| Compound | Symmetry | System | Functional | Remark | Result |
|---|---|---|---|---|---|
| RhGeTe | Pbca | (100) surface, 9.5 Å film | HISS | - | computed minimum direct band gap 0.767 eV |
| LaIrAl | Pnma, orthorhombic | neutral iridium vacancy (VIr), 24-atom host supercell | r2SCAN | - | near-Fermi-level density of states (DOS, window half-width ≈ 0.4 eV) 0.577 states/eV per atom |
| Nb3B2 | P4/mbm, tetragonal | lutetium dopant on a niobium site (LuNb) (6-fold site), 8.33% Lu-doped | PBEsol | - | near-Fermi-level density of states (DOS, window half-width ≈ 0.4 eV) 0.392 states/eV per atom |
| Ga5AlN3As3 | P31m | (10-10) surface, 10.7 Å film | r2SCAN+SOC | doubtful: it includes the strain energy of another functional's geometry | surface energy γ -0.2 J/m² |
| BiAlO3(001) | Pcca, orthorhombic | slab thickness = 9.8 Å | SOGGA | - | EA 3.3 eV |
| Sc2SbSe(100) | Pnma, orthorhombic | slab thickness = 13.5 Å | HSE06 | - | work function φ 4.2 eV |
| AuAgBiSe3 | P21/m, monoclinic | - | PBEsol | - | bulk elastic modulus 37 GPa |
| Sc2IrNi3 | R-3m | neutral Ir vacancy, 24-atom cell | rMS-RPBEl | - | near-Fermi-level density of states (DOS, window half-width ≈ 0.4 eV) 0.867 states/eV per atom |